Calculated properties

## gaseous Sn(SiH3)3, name: tris(silyl)tin
binary-encounter-Bethe (BEB) theory on Hartree-Fock orbitals with an ωB97M-V threshold results
remark: not checked against measurements
total electron-impact ionization cross section Q_ion(8 eV): 0.146 Å²
total electron-impact ionization cross section Q_ion(10 eV): 0.670 Å²
total electron-impact ionization cross section Q_ion(12 eV): 1.93 Å²
total electron-impact ionization cross section Q_ion(15 eV): 4.46 Å²
total electron-impact ionization cross section Q_ion(20 eV): 9.04 Å²
total electron-impact ionization cross section Q_ion(30 eV): 14.8 Å²

## heavily indium-doped silicon (Fd-3m, 3.12% of sites substituted, 1.5×10²¹ cm⁻³), neutral dopants in a periodic supercell, undoped r2SCAN lattice parameters, without SOC
HSE06 on r²SCAN geometries results
remark: this method missed its lab check
calculated bandgap shift of the undoped host with the same number of holes and a uniform compensating background: 0.004 eV
hole optical effective mass (undoped host, same hole concentration, jellium background): 0.393 m_0
bare plasma energy of the undoped host with the same number of holes in jellium: 2.33 eV

## amorphous SiO₂ network, reaction Si-O + H2S → Si-SH + H-O of one molecule with one Si-O bond, for one 1.63 Å Si–O bond chosen for its low-energy transition state, attacked Si coordinated by 4 O, leaving O by 2 Si, Si–O–Si angle 117°
rev-vdW-DF2 on r²SCAN+rVV10 geometries results
remark: not checked against measurements; a learned potential made the glass
energy of the pre-reaction complex relative to the gas-phase molecule and the bare glass: -0.19 eV

## Si(111), with one H on each top Si atom, O atom (in ClMoO2; bonded to Mo; one of 2 alike) of the adsorbed product of the step Si-H* + MoO2Cl2 → Si-MoO2Cl* + HCl, coverage 0.87 per nm²
HSE06 ΔSCF on r²SCAN+rVV10 geometries results
remark: not checked against measurements; the product may have lower forms; less sure, as electrons probably drifted into a level that the hole pulls down
O 1s core-level shift (CLS) from the line of O bound to Mo in gas-phase MoO₂Cl₂: -3.12 eV